First-principles data

- ordered ZnS₀.₅Se₀.₅ (Cm): SCAN (remark: doubtful: it includes the strain energy of another functional's geometry) total energy with respect to the Cm configuration with 44% unlike-atom pairs 1.256 meV per atom
- ordered InSe₁.₂₅S₀.₇₅ (Cm), Cm chemical order, 33% hetero-pairs: rVV10 total energy with respect to the Cm configuration with 44% unlike-atom pairs -0.540 meV per atom